Calculated properties

crystal & space group & system & functional & remark & result \\
\hline
gaseous WCl5(OH) & - & name: pentachloro(hydroxo)tungsten & binary-encounter-Bethe (BEB) theory on G0W0 levels//ωB97X-D3(BJ) & not checked against measurements & total EI cross section (12 eV) 0.375 Å²; total EI cross section (15 eV) 3.31 Å²; total EI cross section (20 eV) 9.19 Å²; total EI cross section (30 eV) 16.8 Å²; total EI cross section (50 eV) 22.8 Å²; total EI cross section (70 eV) 23.9 Å² \\
one Si atom on free-standing graphene with a trivacancy & - & at the point of landing & r2SCAN+rVV10 & bonds of the sheet break open & distance from the centre plane of the sheet 0.10 Å; partial charge on Si (Bader) 2.46 e; PAW-sphere magnetic moment of Si 0.00 μ_B; shortest guest–sheet Si–C distance 1.73 Å; maximum atomic displacement Δr$_{max}$ within the membrane 0.49 Å; total spin magnetic moment 0.00 μ_B \\
Si(100)-(2×1) with every dimer capped by one NH$_{2}$ and one H, the NH$_{2}$ groups aligned on one side of the row & - & surface Si atom (bonded to H and 2 Si, and to C of the adsorbate; 1.6 Å below the adsorbate-free surface's top heavy atom) beside reacted CO2 (inserted into a surface Si-Si bond), surface coverage 0.85 nm⁻² & r2SCAN ΔSCF on r2SCAN+rVV10 geometries & other products may be lower & Si 2p3/2 BE (vs. E$_{vac}$ of the adsorbate-free surface, one-point calibration to experiment) 103.91 eV; binding energy offset of the silicon 2p3/2 photoemission peak from the substrate's own peak 0.66 eV; Si 2p3/2 XPS shift due to initial-state effects, measured from the substrate's own peak 0.18 eV; final-state term of ΔE$_{B}$(Si 2p3/2) relative to the substrate peak 0.48 eV \\
extra O atom at an interstitial site near the amorphous Al$_{2}$O$_{3}$/amorphous InGa$_{3}$Zn$_{2}$O$_{8}$ interface & - & 1.9 Å into the amorphous InGa3Zn2O8 from interface 1, bonded to 2 Ga + 1 Zn at charge +1, bonded to 1 Ga + 1 In + 1 Zn at charge -2 & hybrid DFT (HSE06) & one site in one model; the defect moves or rebonds away from this site; this method missed its lab check & E(+1/0) − E$_{V}$, with E$_{V}$ of amorphous InGa$_{3}$Zn$_{2}$O$_{8}$ 1.63 eV; conduction band minimum of amorphous InGa$_{3}$Zn$_{2}$O$_{8}$ minus the (+1/0) charge transition level 1.23 eV; E(+1/0) − E$_{V}$, with E$_{V}$ of amorphous Al$_{2}$O$_{3}$ 1.38 eV; conduction band minimum of amorphous Al$_{2}$O$_{3}$ minus the (+1/0) charge transition level 4.06 eV \\
adatom on Fe(110) & - & reaction FeCl2* + CO(g) → FeCl2(CO)* at the added Fe atom (originally bonded to 4 Fe), simulation cell with a 1.44 nm² cross-section parallel to the surface & r2SCAN+rVV10 & not checked against measurements; a ligand lies nearer to the terrace than to the adatom; a state may be metastable & ΔE$_{rxn}$ for the ligand-uptake step -2.29 eV \\
the aqueous cleavage of the Si-Ge bond of SiH(GeH3)(OH)-GeH3 (a cluster model of SiGe) by water (helped by NH3) & - & 3 further explicit waters, etchant at 1 mol/L, associative path & LC-ωPBE-D3(BJ)/SMD//B3LYP-D4 & this method missed its lab check; ωB97M-V's barriers for Ge and SiGe are far above those from measured etch rates & maximum Gibbs energy rise from the reactants or any minimum to a later transition state at 25 °C 54.8 kJ/mol; log10(k$_{Eyring}$/s⁻¹) per bond at 25 °C with 1 mol/L etchant 3.2 \\
gas-phase ion-pair formation e⁻ + S(NEt2)2 → S(NEt2)⁻ + NEt2⁺ (rearranged) + e⁻ & - & - & r2SCAN-D4//ωB97X-D3(BJ) & not checked against measurements & minimum energy thermochemically required for the reaction at 0 K 5.80 eV \\
a single Co adatom on Mo(110) with Mg in a quarter of its top layer & - & - & transition-state theory on RPBE with r2SCAN+rVV10's prefactor & not checked against measurements; functionals disagree on its spin; the added element's arrangement is assumed & adatom hop rate per path along the easy diffusion direction at 25 °C 6.8e-07 s⁻¹; adatom hop rate per path along the easy diffusion direction at 100 °C 0.0046 s⁻¹; adatom hop rate per path along the easy diffusion direction at 250 °C 110 s⁻¹; adatom hop rate per path along the easy diffusion direction at 400 °C 28000 s⁻¹ \\
*SiH$_{2}$ → *SiH + *H over Ir(100) & - & - & optB88-vdW//rev-vdW-DF2 & the same calculation in rev-vdW-DF2 missed its lab check; no saddle was found on the path & activation energy along the proposed path, from the adsorbed reactant 0.00 eV \\
sapphire (Al$_{2}$O$_{3}$) & - & Li incorporated on the Al sublattice ($\mathrm{Li_{Al}}$), spin-polarized, total moment 2 μB at charge state +2 and 1 μB at charge state +1 & HISS & such barriers missed their lab check, and real ones can be far lower & classical hole trapping barrier from configuration-coordinate potential energy curves, defect charge +1 before capture 0.11 eV \\
Al2SbAs & P-4m2 & C on Sb's site, an ordered alloy & HSE06 + a hydrogenic model with r2SCAN's band mass & spin-orbit coupling matters here, and is left out; not checked against measurements & transition level ε(0/1-) measured from the VBM 0.05 eV; transition level ε(0/1-) measured down from the CBM 1.29 eV \\
Ge DB (Ge_2Si back-bonded) near SiO$_{2}$/relaxed Si$_{0.25}$Ge$_{0.75}$(001) & - & 0.5 Å into the Si0.25Ge0.75 from interface 2, total charge 0, reaction: Ge-H + H2O → Ge-OH + H2 & HISS & one path at one site in one model; not checked against measurements & initial-state energy relative to the isolated neutral passivated site and gas-phase H$_{2}$O -0.11 eV; transition-state energy relative to the isolated neutral passivated site and gas-phase H$_{2}$O 2.09 eV \\
hydroxylated anatase TiO$_{2}$(001) slab with 4.7 terminally bound OH per nm² of surface & - & N atom (bonded to 2 C and Hf; one of 2 alike) of intact adsorbed Hf(NMe2)4, surface coverage 0.78 nm⁻² & r2SCAN ΔSCF on r2SCAN+rVV10 geometries & its lab check passed, but had no case like this; the real surface's full reconstruction is left out; at best metastable, as a reacted form is lower & N 1s BE (vs. E$_{vac}$ of the adsorbate-free surface, one-point calibration to experiment) 402.93 eV \\
MoSi2 & I4/mmm & Zr migration by the vacancy mechanism, on Mo's site, paired with a vacancy of Mo & PBEsol on r2SCAN geometries & not checked against measurements; an upper bound; activation energies built on it missed their lab check & migration energy in the (001) plane 5.98 eV; peak energy of the highest impurity–vacancy exchange step, measured from the most strongly bound impurity–vacancy pair 3.83 eV \\
NH-terminated TiN(111) (1 ML of NH on the sites of the next N layer) & - & C atom (bonded to H, O and 2 C) of intact adsorbed AlMe2(OiPr), surface coverage 1.08 nm⁻² & PBEsol ΔSCF on r2SCAN+rVV10 geometries & its lab check passed, but had no case like this; an idealized termination; the hole is probably overscreened in this small cell & binding energy of the C 1s photoemission line (zero at the Fermi level, calibrated using one measured line) 287.12 eV \\
Al$_{3}$Ni$_{2}$ & P$\bar{3}$m1 & Mn incorporated on the Al sublattice ($\mathrm{Mn_{Al}}$), most favorable crystallographically distinct site & PBEsol on r2SCAN geometries & not checked against measurements & solution energy of Mn relative to bulk Mn and bulk Al 1.64 eV \\
adsorption structure of AsH$_{3}$ on bare, non-hydroxylated m-HfO$_{2}$(001) & - & coverage 0.95 × 10¹⁴ cm⁻², molecular state & r2SCAN+rVV10 & the surface is metastable, as it has a lower form & Bader charge on the adsorbate (net, positive for electron loss) 0.08 e; adsorption-induced change in vacuum level, ΔE$_{vac}$ -0.62 eV \\
2H-WS$_{2}$ & - & C incorporated on the S sublattice ($\mathrm{C_{S}}$), spin-polarized, total moment 1 μB at charge state -1 and 0 μB at charge state -2 & hybrid DFT (HSE06) & an unsure charge correction & generalised configuration coordinate offset ΔQ between the -1 and -2 charge states 1.44 amu^½ Å; largest shift in atomic position between the relaxed -1 and -2 charge states 0.05 Å \\
interstitial H near the interface of SiO2 on relaxed Si0.75Ge0.25(001) & - & 0.2 Å into the Si0.75Ge0.25 from interface 1, bonded to 2 Si at charge +1, bonded to 1 Si at charge -1 & DFT (r2SCAN) & one site in one model; a metastable level in HSE06; the same calculation in HSE06 missed its lab check & E(+1/0) − E$_{V}$, with E$_{V}$ of Si$_{0.75}$Ge$_{0.25}$ 0.66 eV \\
H-covered GaN(000-1) & - & reaction GeH4(g) + H* → GeH3* + H2(g) (exchange with a surface group; the molecule's Ge atom gives one of its own H atoms to the leaving group, and takes the surface's) at a surface N atom, H on three top atoms in four, 1.05 nm² cell & HSE06-D3(BJ)//r2SCAN+rVV10 & not checked against measurements; a lower path may exist & E$_{a}$ (relative to an intermediate) 3.25 eV; energy of the transition state above the separated reactants 2.59 eV; activation energy of the reverse reaction starting from the adsorbed products 2.62 eV \\
ZnO & - & S-N pair ($\mathrm{S_{O}}$–$\mathrm{N_{O}}$), charge +2, spin 1/2, about C1 symmetry, nucleus: N with 1 S at 1.67 Å and 3 Zn at 2.05 to 2.09 Å, part of the defect and with the most spin & r2SCAN on HSE06 geometries & in a test radical the isotropic part was over 25% off the all-electron value & isotropic part of the nitrogen-14 hyperfine tensor 27.9 MHz; ¹⁴N dipolar HFCC A$_{dip}$ (A∥ = A$_{iso}$ + 2A_dip) 20.7 MHz \\
SiHCl* → SiCl* + H* on the Si/Ti-terminated C54-TiSi$_{2}$(131) surface (lattice parameters a < b < c) & - & - & RPBE//rev-vdW-DF2 & further bonds break past the saddle & E$_{a}$ from the adsorbed reactant 0.40 eV \\
gaseous In(CH3)2(PH2) & - & - & ωB97X-D3(BJ) & - & total dipole moment 1.68 D \\
TiO$_{2}$:Be,Sb (α-PbO$_{2}$ type, 1 Be_Ti + 2 Sb_Ti per 16 f.u.) & - & relaxed to zero stress, lowest-energy configuration sampled & r2SCAN+rVV10 & this method missed its lab check; the rutile cell is partly reconstructed; the rutile cell can't hold a distortion that may lower it; the α-PbO2-type cell is partly reconstructed; these methods wrongly put other TiO2 phases below rutile; the α-PbO2-type cell's phonons weren't tested & energy relative to rutile -3.6 meV per formula unit \\
amorphous InGaZnO_x (In/Ga/Zn molar ratio 3/2/1) & - & O atom (bonded to 2 In and 1 Ga at 1.80 to 2.26 Å), quenched sample no. 6, free of defects & LAK on r2SCAN geometries & such values missed their lab check; a learned potential made the glass & oxygen-17 quadrupolar coupling C_Q 4.98 MHz \\
interstitial W in amorphous SiO$_{2}$ & - & charge +1, Fermi level at the gap centre, ⟨lowest-energy site⟩ averaged over the simulation cells & DD-PBE0 on r2SCAN geometries & not checked against measurements; a learned potential made the glass; this method may prefer other sites & solution energy with a gas-phase W atom as reference -2.04 eV \\
a-In-Ga-O (cation ratio In:Ga = 2:1) & - & Ga atom (bonded to 4 O at 1.82 to 1.86 Å), quenched sample no. 6, free of defects & r2SCAN with semicore states & such values missed their lab check; a learned potential made the glass; the sign means little, as η is near 1 & gallium-71 quadrupolar coupling C_Q -5.0 MHz \\
Al & Fm-3m & dissolved Mo & RPBE on r2SCAN geometries & the same calculation in r2SCAN missed its lab check on differences between solutes & activation energy for vacancy-mediated diffusion at equilibrium, referenced to the most stable site 2.70 eV \\
Ta2AlC & P63/mmc & Cl migration by the interstitial mechanism & PBEsol on rescaled r2SCAN geometries & not checked against measurements & migration barrier for 3D diffusion without ZPE correction 6.08 eV; 3D diffusion barrier with r2SCAN zero-point correction 6.09 eV \\
GaAs & - & vacancy-N pair ($\mathrm{V_{As}}$–$\mathrm{N_{As}}$), spin-polarized, total moment 0 μB at charge state +1 and 1 μB at charge state 0 & hybrid DFT (HSE06) & one charge is never the lowest (negative U); such barriers missed their lab check, and real ones can be far lower & Marcus barrier for conduction-band electron capture by the +1 charge state 0.00 eV; classical hole trapping barrier from configuration-coordinate potential energy curves, defect charge 0 before capture 0.10 eV; Marcus hole-capture barrier, q = 0 0.05 eV \\
zincblende Zn$_{0.67}$Mg$_{0.33}$O with 4.17% Si and 4.17% charge-compensating vacancies on the cation sublattice & - & fully relaxed, single Zn$_{28}$Mg$_{16}$Si$_{2}$O$_{48}$ SQS & r2SCAN+rVV10 & not checked against measurements & cell parameter a 4.537 Å \\
tetragonal SrTiO3 & I4/mcm & Au on Ti's site, charge -2, spin 1/2, about C1 symmetry, nucleus: O with 1 Ti at 1.84 Å, 1 Au at 2.10 Å and 4 Sr at 2.59 to 2.97 Å, 2.1 Å from the atom with the most spin, mean of 4 alike & hybrid DFT (HSE06) & this charge is never the stable one; some of the distortion may be the host's own & isotropic hyperfine parameter a for ¹⁷O -80.0 MHz; electron–nuclear dipolar coupling constant T for ¹⁷O (A∥ = A$_{iso}$ + 2T) -13.8 MHz; ¹⁷O C$_{Q}$ -3.67 MHz; electric field gradient asymmetry parameter 0.08; Voronoi atomic spin population ρ 0.086 electrons; s-projected spin magnetization within the atom's PAW sphere 0.009 electrons \\